Task: estimate the PBEsol result for Ga4AlBP6 in P3m1.
Answer: CBM effective mass 0.24 m₀

Task: estimate the r2SCAN result for CsRbPtH4 in I-4m2.
Answer: CBM effective mass 0.62 m₀

Task: estimate the HSE06 result for BaCdAsF in P4/nmm.
Answer: CBM effective mass 0.25 m₀

Q: What does PBEsol give for Ba2InGaO5 in Cm (+0.5% (001) biaxial strain)?
A: The CBM effective mass is 0.32 m₀.

Q: What does PBEsol give for Y2CuAgSe4 in Pm (-2.4% (001) biaxial strain) (remark: doubtful)?
A: The CBM effective mass is 0.63 m₀.

Task: estimate the PBEsol result for ordered In0.4Al0.6P in R3m (-1% (0001) biaxial strain).
Answer: CBM effective mass 0.35 m₀

Q: What does r²SCAN+D3(BJ)+SOC give for C7BrF4N in Pna21 (at 2 GPa)?
A: The CBM effective mass is 2.90 m₀.

Q: What does r2SCAN give for ordered Mg0.75Cd0.25F2 in Cmmm (+3% biaxial strain parallel to (100), zero out-of-plane strain)?
A: The CBM effective mass is 0.59 m₀.

Q: What does LDA give for AgGaSe2O8 in C2/m (+3.6% uniaxial deformation along [001])?
A: The CBM effective mass is 0.41 m₀.

Task: estimate the vdW-DF-cx result for Al2PAs in Pmn21 (+2.4% uniaxial strain along [010], other dimensions held).
Answer: CBM effective mass 0.32 m₀

Q: What does GLLB-SC give for InS in Pnnm (-1.5% uniaxial strain along [100])?
A: The CBM effective mass is 0.46 m₀.
Experiment gives unstrained InS (orthorhombic, Pnnm) an electron mass of 0.4 m_e.

Q: What does AK13 give for Zn3STe2 in P3m1 (+0.5% uniaxial strain along [1-100])?
A: The CBM effective mass is 0.28 m₀.

Task: estimate the r²SCAN+D3(BJ) result for C12H14N4O2 in P21/c (at 4.5 GPa).
Answer: CBM effective mass 1.92 m₀

Q: What does HSE06+D3(BJ) give for C10H24Cu2N4O8 in P-1 (at 2 GPa) (remark: not the ground state; doubtful)?
A: The CBM effective mass is 4.95 m₀.

Q: What does r2SCAN give for Ag2ZnSiS4 in Pc (at 1.5 GPa)?
A: The CBM effective mass is 0.23 m₀.

Q: What does r2SCAN give for CsTlNaYCl6 in F-43m (remark: doubtful)?
A: The CBM effective mass is 0.62 m₀.